bare Ir(111), surface Ir atom (bonded to 9 Ir, and to C and Al of the adsorbate; 0.2 Å above the adsorbate-free surface's top heavy atom) beside intact adsorbed AlMeCl2, coverage 0.98 per nm² by r2SCAN+rVV10 => shortest bond length Ir-Ir 2.69 Å, longest bond length Ir-Ir 2.84 Å, bond length Ir-C (to the adsorbate) 2.18 Å, bond length Ir-Al (to the adsorbate) 2.54 Å